Computed values

According to r2SCAN+rVV10, tetragonal (P42/nmc) ZrO2 with Tm on 12.5% of the cation sites and compensating vacancies on 3.12% of the O sites (stress-free, one quasi-random Zr28Tm4O62 cell) has an average length of bonds to Tm of 2.309 angstrom.